DFT results

YTlSSe in P-6m2
functional: LDA
remark: without LO-TO splitting
highest Γ-point phonon frequency: 288 cm⁻¹

rhombohedral Zn₃Ba₃SbAs₂H₃ in R3, rhombohedral
functional: HSEsol
remark: without LO-TO splitting
highest Γ-point phonon frequency: 1200 cm⁻¹

pyrochlore scandium disilicate in Fd3̄m, cubic, at a pressure of 2 GPa
functional: PET-OMAD-S+D3(BJ) (machine-learned potential)
remark: without LO-TO splitting
highest Γ-point phonon frequency: 876 cm⁻¹

tetragonal Sc-Ni-Ir compound Sc₄NiIr₃ in I4/mmm, tetragonal
functional: PET-OMat-S (machine-learned potential)
remark: without LO-TO splitting
highest Γ-point phonon frequency: 327 cm⁻¹